DFT results

According to DFT (PBEsol), Ta on the vanadium site in VNbS₅ [P2₁/m] (on 1 of 4 sublattice sites) (remark: doubtful: it includes the strain energy of another functional's geometry) has a substitution energy E_sub of -0.26 eV.

At the MS1 level, Hf on the Pu site in PuH₃ [P6₃/mmc] (on 1 of 6 sublattice sites) (remark: not the ground state; doubtful: it includes the strain energy of another functional's geometry) shows a substitution energy E_sub of 0.01 eV.

According to DFT (PBEsol), Zn substituting for Ni in ScNi2Al3 [P63/mmc] (1 in 16) has a substitution energy E_sub of 1.16 eV.

At the TM level, Hf on the Mg site in orthorhombic MgSiO₃ perovskite (on 1 of 8 sublattice sites) (remark: doubtful: it includes the strain energy of another functional's geometry) shows a substitution energy E_sub of 5.31 eV.

At the r2SCAN meta-GGA level, Hf substituting for Sc in ScCu6Si2 [P4/mmm] (1 in 4) shows a substitution energy E_sub of 0.40 eV.

At the r2SCAN meta-GGA level, Mn on the Cu site in SnZnCu₂S₄ [I4̄2m] (on 1 of 8 sublattice sites) shows a substitution energy E_sub of -0.34 eV.

According to r2SCAN meta-GGA, K on the Rb site in ZrAg₂Rb₂Se₂Te₂ [C2] (on 1 of 8 sublattice sites) has a substitution energy E_sub of 0.13 eV.

At the DFT (PBEsol) level, Al on the Zn site in Zn₂Au₂LaBa [P3̄m1] (on 1 of 8 sublattice sites) shows a substitution energy E_sub of -0.10 eV.